trigonal CuMn2O6 (space group P-31m), (10-11) face / r²SCAN+U+rVV10 / specific surface energy: 1.0 J/m2